Simulation summary

When Ca5Sn3 (I4/mcm) is calculated with r2SCAN, the absorption cross section per unit volume of a small sphere in water from 400 to 700 nm is 17 μm²/μm³ and the absorption cross section per unit volume of a small sphere in water from 700 to 1350 nm is 2.5 μm²/μm³.

We ran r2SCAN on Ag₅ZnGa₂ (Immm, orthorhombic) and found that its main component Vzz of the EFG tensor at Zn is -1.25 ×10²¹ V/m², its electric field gradient asymmetry η at the zinc nucleus is 0.40, its unsigned quadrupole coupling constant (QCC) of Zn is 3.69 MHz, its highest zero-field quadrupole resonance frequency of the Zn nuclei is 1.08 MHz, its main component Vzz of the EFG tensor at Ga is 4.30 ×10²¹ V/m² and its electric field gradient asymmetry η at the gallium nucleus is 0.27.

When VNi₂B₄ (Immm, orthorhombic) is calculated with r2SCAN, the main component Vzz of the EFG tensor at V is 1.28 ×10²¹ V/m², the electric field gradient asymmetry η at the vanadium nucleus is 0.87, the unsigned quadrupole coupling constant (QCC) of V is 1.60 MHz, the highest zero-field quadrupole resonance frequency of the V nuclei is 0.316 MHz, the main component Vzz of the EFG tensor at Ni is 3.68 ×10²¹ V/m² and the electric field gradient asymmetry η at the nickel nucleus is 0.65.

We ran r2SCAN+rVV10 on Ag2HgSnTe3S (Cm) and found that its elastic stiffness constant C11 is 58.6 GPa, its elastic stiffness constant C12 is 24.8 GPa, its elastic stiffness constant C13 is 35.0 GPa, its elastic stiffness constant C22 is 64.1 GPa, its elastic stiffness constant C23 is 34.9 GPa and its elastic stiffness constant C33 is 48.4 GPa.

When MnNi₆Zn (P4/mmm, tetragonal) is calculated with r2SCAN, the ΔEf is -0.15 eV/atom.

We ran r2SCAN on Hf2Cu3Ga4 (Cmce) and found that its absorption cross section per unit volume of a small sphere in water from 400 to 700 nm is 16 μm²/μm³ and its absorption cross section per unit volume of a small sphere in water from 700 to 1350 nm is 5.1 μm²/μm³.

We ran HSE06 on (O₂)Zn₂F₆ (P2/c, monoclinic) and found that its theoretical min. direct gap is 0.47 eV.

When K₂NpF₈ (I4/mmm, tetragonal) is calculated with r2SCAN+U, the volume magnetization μ0M is 0.055 T.